[r2SCAN] orthorhombic HfMoAl (space group #62): total DOS at the Fermi energy calculated with SOC = 0.50 per eV per atom
[r2SCAN] orthorhombic Mo2Co5Ir (space group #38): total DOS at the Fermi energy calculated with SOC = 0.57 per eV per atom
[r2SCAN] LaNiGe2 (space group Cmmm): Im ε_inter at ħω = 0.5 eV = 45, Im ε_inter at ħω = 0.75 eV = 34, Im ε_inter at ħω = 1 eV = 29, Im ε_inter at ħω = 1.25 eV = 23, Im ε_inter at ħω = 1.5 eV = 20, Im ε_inter at ħω = 2 eV = 17
[r2SCAN shifted to the HSE06 gap + spin-orbit coupling] monoclinic K2BiScSe4 (space group #10): refractive index at 589 nm nearly normal to the ab plane = 2.78, refractive index for 589 nm light polarised parallel to the b-axis = 3.50, n(589 nm) at 3° from the a axis = 3.59